{"compound": "Hg3TeS2", "space_group": "C2", "system": "carriers: holes, per-atom: 0.05", "method": "r²SCAN", "superconducting temperature with 0.05 holes per atom in r2SCAN [K]": 0.0, "superconducting temperature by anisotropic theory with 0.05 holes per atom in r2SCAN [K]": 0.0, "electron-phonon coupling λ with 0.05 holes per atom in r2SCAN": 0.181, "logarithmic mean energy of the phonons that couple with 0.05 holes per atom in r2SCAN [meV]": 5.3}
{"compound": "AgCuHgGeS4", "space_group": "I-4", "system": "carriers: holes, per-atom: 0.05", "method": "r²SCAN", "superconducting temperature with 0.05 holes per atom in r2SCAN [K]": 0.0, "superconducting temperature by anisotropic theory with 0.05 holes per atom in r2SCAN [K]": 0.0, "electron-phonon coupling λ with 0.05 holes per atom in r2SCAN": 0.224, "logarithmic mean energy of the phonons that couple with 0.05 holes per atom in r2SCAN [meV]": 10.4}